formula; system; method; remark; reaction energy of the conversion [eV]
clean (10-10)-oriented slab of wurtzite ZnO; reaction Zn* + WF6(g) → [1 W in Zn's place, with 4 F adsorbed]* + ZnF2(g) at a top Zn atom (originally bonded to 3 O), lateral cell area of 1.34 nm²; r²SCAN+rVV10; not checked against measurements; -0.59
bare bixbyite-type In2O3(111); reaction In* + SiBr4(g) → [1 Si in In's place, with 1 Br adsorbed]* + InBr3(g) at a top In atom (originally bonded to 5 O), lateral cell area of 1.78 nm²; r²SCAN+rVV10; not checked against measurements; -2.93
bare (-111) surface of monoclinic HfO2; reaction Hf* + 2 Al(C2H5)3(g) → [2 Al in Hf's place, with 2 C2H5 adsorbed]* + Hf(C2H5)4(g) at a top Hf atom (originally bonded to 6 O), lateral cell area of 1.31 nm²; ωB97M-V//r²SCAN+rVV10; "not checked against measurements; a state may be metastable"; -0.74
clean SnO2(110) (rutile); reaction Sn* + NbCl5(g) → [1 Nb in Sn's place, with 1 Cl adsorbed]* + SnCl4(g) at a top Sn atom (originally bonded to 5 O), lateral cell area of 1.29 nm²; HSE06-D3(BJ)//r²SCAN+rVV10; "not checked against measurements; sensitive to the slab's thickness"; -2.28
clean MgO(100) slab; reaction Mg* + ZrCl4(g) → [1 Zr in Mg's place, with 2 Cl adsorbed]* + MgCl2(g) at a top Mg atom (originally bonded to 5 O), lateral cell area of 1.41 nm²; r²SCAN+rVV10; not checked against measurements; -1.10
bare (-111) surface of monoclinic ZrO2; reaction Zr* + SiBr4(g) → [1 Si in Zr's place]* + ZrBr4(g) at a top Zr atom (originally bonded to 6 O), lateral cell area of 1.33 nm²; ωB97M-V//r²SCAN+rVV10; not checked against measurements; 0.87